Calculated properties

Q: What does r²SCAN give for BPt6Sn2 (C2/m)?
A: The imaginary part of the dielectric constant due to interband transitions at 0.5 eV is 75, the imaginary part of the dielectric constant due to interband transitions at 0.75 eV is 42, the imaginary part of the dielectric constant due to interband transitions at 1 eV is 29, the imaginary part of the dielectric constant due to interband transitions at 1.25 eV is 27, the imaginary part of the dielectric constant due to interband transitions at 1.5 eV is 24 and the imaginary part of the dielectric constant due to interband transitions at 2 eV is 23.

Q: What does r2SCAN+U shifted to the HSE06 gap give for B2MnO6Zr (R-3)?
A: The direct absorption onset at α = 1 μm⁻¹ is 4.84 eV, the computed absorption edge offset above Eg is 0.07 eV, the direct absorption onset at α = 10 μm⁻¹ is 4.98 eV, the direct absorption coefficient at 589 nm is 0.00 per μm and the ideal solar cell efficiency η (thickness L = 0.5 μm, direct absorption) is 0.0 %.

Q: What does r2SCAN+rVV10 shifted to the HSE06 gap give for KPb2LaBr8 (P2/m)?
A: The RI at 589 nm (37° from the c axis) is 2.00, the refractive index at 589 nm in a direction 37° from the a axis is 2.05 and the nb(589 nm) is 2.07.

Q: What does r²SCAN give for Dy3CuSnSe7 (P63)?
A: The in-plane (ab) hole effective mass is 0.74 m_0 and the hole effective mass along the c axis is 2.8 m_0.

Task: estimate the GW (G0W0@r2SCAN) result for LaO9V3 (P21/m).
Answer: computed band gap 4.68 eV

Q: What does r2SCAN+rVV10 give for Na2LiTlBr4 (Cmcm)?
A: The hole effective mass along the a axis is 2.0 m_0, the hole effective mass along the c axis is 4.1 m_0 and the b-axis hole effective mass is 4.3 m_0.

Task: estimate the r²SCAN result for Al4Co3Zn (P4/mmm).
Answer: per-atom electron population of the occupied Co(3d) states 8.1, barycentre of the filled part of the Co 3d band referenced to the Fermi energy -2.07 eV, per-atom electron population of the occupied Zn(3d) states 9.9, barycentre of the filled part of the Zn 3d band referenced to the Fermi energy -8.45 eV, per-atom electron population of the occupied Al(3p) states 2.5 and barycentre of the filled part of the Al 3p band referenced to the Fermi energy -4.56 eV

Task: estimate the r2SCAN with spin–orbit coupling result for AcBaLiO3 (Cmcm).
Answer: valence-band spin-splitting energy 0.00 meV, valence-band linear Rashba/Dresselhaus spin-splitting coefficient 0.00 eV Å, conduction-band spin splitting Δc 0.00 meV and spin-splitting parameter α of the conduction band 0.00 eV Å

Q: What does r²SCAN give for PtCu5Al2 (Pbam)?
A: The reflectance at 450 nm is 48 %, the reflectance at 550 nm is 55 %, the reflectance at 633 nm is 65 % and the reflectance at 650 nm is 68 %.

Task: estimate the r2SCAN+U result for Co3Fe8O16Zn (P-4m2).
Answer: nearest-neighbour bond length d(Co–O) 1.97 Å, nearest-neighbour bond length d(Zn–O) 1.97 Å and nearest-neighbour bond length d(Fe–O) 2.03 Å

Task: estimate the r²SCAN result for Mg2PdSi (R3m).
Answer: Pd 4d PDOS at EF (states/eV/Pd atom) 0.15 and Si 3p PDOS at EF (states/eV/Si atom) 0.36

Q: What does r2SCAN+rVV10 give for ordered Mg0.2Zn0.8Te (P3m1)?
A: The average volume of magnesium atoms by Bader partitioning is 7.3 Å^3, the average volume of zinc atoms by Bader partitioning is 17.0 Å^3 and the average volume of tellurium atoms by Bader partitioning is 43.2 Å^3.

Q: What does r²SCAN give for Mg5In6Sn (Immm)?
A: The per-atom electron population of the occupied In(5s) states is 1.4, the barycentre of the filled part of the In 5s band referenced to the Fermi energy is -5.26 eV, the per-atom electron population of the occupied In(5p) states is 2.5, the barycentre of the filled part of the In 5p band referenced to the Fermi energy is -3.17 eV, the per-atom electron population of the occupied Sn(5s) states is 1.6 and the barycentre of the filled part of the Sn 5s band referenced to the Fermi energy is -6.67 eV.

Q: What does r²SCAN give for ordered Hf2In0.5Al0.5 (C2/m)?
A: The In-site Vzz is 13.4 ×10²¹ V/m², the EFG asymmetry parameter η at the In site is 0.48, the magnitude of CQ(In) is 251 MHz, the max. NQR freq. (In) is 41.0 MHz, the Al-site Vzz is -2.21 ×10²¹ V/m² and the EFG asymmetry parameter η at the Al site is 0.91.

Q: What does r²SCAN give for AuPt2Sr4 (R-3m)?
A: The shear elastic modulus is 17.2 GPa, the Young's modulus E is 45.5 GPa, the transverse contraction ratio is 0.32, the crystallographic density Dx is 7.66 g cm⁻³, the bulk modulus is 41.9 GPa and the elastic anisotropy (universal index) is 0.77.

Q: What does r²SCAN give for BInSc2Zr (P4/mmm)?
A: The ρλ product along the least favorable axis is 85.3 ×10⁻¹⁶ Ω m².